DFT results

crystal & system & functional & remark & result \\
\hline
gaseous CBr2I & name: dibromoiodomethyl radical & binary-encounter-Bethe (BEB) theory on Hartree-Fock orbitals with an ωB97M-V threshold & not checked against measurements & total electron-impact ionization cross section at 50 eV 14.2 Å²; total electron-impact ionization cross section at 70 eV 14.4 Å²; total electron-impact ionization cross section at 100 eV 13.4 Å²; total electron-impact ionization cross section at 200 eV 10.0 Å²; total electron-impact ionization cross section at 500 eV 5.59 Å²; total electron-impact ionization cross section at 1000 eV 3.32 Å² \\
HfO$_{2}$ (polar orthorhombic, Pca2_1) co-doped with Gd on 6.25% and Sc on 6.25% of cation sites, with charge-compensating vacancies on 3.12% of the O sublattice & no applied stress, one quasirandom Hf$_{28}$Gd$_{2}$Sc$_{2}$O$_{62}$ supercell, single-domain homogeneous reversal by way of the T phase (P4_2/nmc) & HSE06 on r2SCAN+rVV10 geometries & not checked against measurements & ΔE$_{sw}$ (switching barrier) 45.5 meV per formula unit \\